| Crystal | Case | Theory | Remark | Reaction energy for uptake of the ligand [eV] |
|---|---|---|---|---|
| α-PdCl2 (110) surface | reaction Pd* + PEt3(g) → Pd(PEt3)* at a top Pd atom (originally bonded to 4 Cl), A = 1.55 nm² per surface cell | RPBE//r²SCAN+rVV10 | not checked against measurements | -0.73 |
| 5-fold site on the GaF3(01-12) surface | reaction GaBr* + F* + SiBr4(g) → GaBr2* + SiFBr3(g) at a top Ga atom (originally bonded to 5 F), A = 2.01 nm² per surface cell | HSE06-D3(BJ)//r²SCAN+rVV10 | not checked against measurements; a state may be metastable | -0.29 |
| β-PbF2(111) | reaction Pb* + F* + Zn(C2H5)2(g) → Pb(C2H5)* + ZnF(C2H5)(g) at a top Pb atom (originally bonded to 7 F), 1.35 nm² cell | HSE06-D3(BJ)//r²SCAN+rVV10 | not checked against measurements; may include a rearrangement of the surface | 1.37 |
| SnF4(001) | reaction Sn(OH)2* + F* + H2O(g) → Sn(OH)3* + HF(g) at a top Sn atom (originally bonded to 6 F), A = 1.65 nm² per surface cell | ωB97M-V//r²SCAN+rVV10 | not checked against measurements | -0.01 |
| bare (01-12) face of alpha-phase Fe2O3 | reaction Fe(hfac)2* + Hhfac(g) → Fe(hfac)3* + H* (on O) at a top Fe atom (originally bonded to 5 O), A = 1.35 nm² per surface cell | r²SCAN+rVV10 | not checked against measurements; a state may be metastable; crowded by its periodic images | -2.02 |
| fluorinated (-111) surface of monoclinic ZrO2 with 18.0 F atoms per nm² | reaction Zr(NH2)3* + F* + NH3(g) → Zr(NH2)4* + HF(g) at a top Zr atom (originally bonded to 6 F; already out on the surface, 6.4 Å from its lattice site), after surface restructuring, in a cell of 1.33 nm² | r²SCAN+rVV10 | not checked against measurements; a state may be metastable; includes a rearrangement of the surface; the surface has many rebuilt forms, and lower ones may exist; the surface is metastable, as it has a lower form | 1.01 |
| (01-12) face of α-AlF3 after addition of one AlF3 formula unit | reaction Al(OiPr)2* + F* + iPrOH(g) → Al(OiPr)3* + HF(g) at the added Al atom (originally bonded to 5 F), A = 1.92 nm² per surface cell | ωB97M-V//r²SCAN+rVV10 | not checked against measurements | 0.19 |
| ZnF2(110) with a single extra ZnF2 formula unit | reaction Zn(Me2amd)* + F* + H(Me2amd)(g) → Zn(Me2amd)2* + HF(g) (Me2amd = N,N'-dimethylacetamidinate) at the added Zn atom (originally bonded to 5 F), A = 1.65 nm² per surface cell | ωB97M-V//r²SCAN+rVV10 | not checked against measurements | -0.33 |
| bare h-La2O3(0001) slab | reaction La(CH3COO)* + CH3COOH(g) → La(CH3COO)2* + H* (on O) at a top La atom (originally bonded to 6 O), A = 1.20 nm² per surface cell | RPBE//r²SCAN+rVV10 | not checked against measurements | -0.83 |
| bare TiO2 anatase (101) | reaction Ti(CF3COO)3* + CF3COOH(g) → Ti(CF3COO)4* + H* (on O) at a top Ti atom (originally bonded to 5 O), A = 1.55 nm² per surface cell | HSE06-D3(BJ)//r²SCAN+rVV10 | not checked against measurements; a state may be metastable; the last uptake includes an O atom's return to its site | -1.53 |
| InF3(01-12) | reaction In* + DME(g) → In(DME)* (DME = 1,2-dimethoxyethane) at a top In atom (originally bonded to 6 F), A = 1.17 nm² per surface cell | RPBE//r²SCAN+rVV10 | not checked against measurements | 0.25 |
| amorphous SiO2 with 1.4 free OH per nm² | reaction Si(acac)3* + Hacac(g) → Si(acac)4* + H* (on O) at a top Si atom (originally bonded to 4 O), A = 1.45 nm² per surface cell | RPBE//r²SCAN+rVV10 | not checked against measurements; a state may be metastable; another Si also takes a fifth neighbour, which the equation doesn't show; crowded by its periodic images; one patch of a glass that a learned potential made; the site is in a strained three-membered ring; the surface is metastable, as it has a lower form | 0.65 |
| 5-fold site on the ScF3(100) surface | reaction Sc* + F* + CH3COOH(g) → Sc(CH3COO)* + HF(g) at a top Sc atom (originally bonded to 5 F), A = 1.62 nm² per surface cell | HSE06-D3(BJ)//r²SCAN+rVV10 | not checked against measurements; includes a rearrangement of the surface | -0.83 |
| MnCl2(10-14) | reaction Mn* + THF(g) → Mn(THF)* at a top Mn atom (originally bonded to 5 Cl), A = 1.58 nm² per surface cell | rev-vdW-DF2//r²SCAN+rVV10 | not checked against measurements | -0.92 |
| CoCl2(10-14) with a single extra CoCl2 formula unit | reaction Co(acac)* + Cl* + Hacac(g) → Co(acac)2* + HCl(g) at the added Co atom (originally bonded to 4 Cl), A = 1.49 nm² per surface cell | r²SCAN+rVV10 | not checked against measurements | 0.10 |
| non-crystalline HfOF2 | reaction HfH3* + F* + H2(g) → HfH4* + HF(g) at a top Hf atom (originally bonded to 6 F), A = 1.39 nm² per surface cell | r²SCAN+rVV10 | not checked against measurements; one site of one small amorphous model | 1.92 |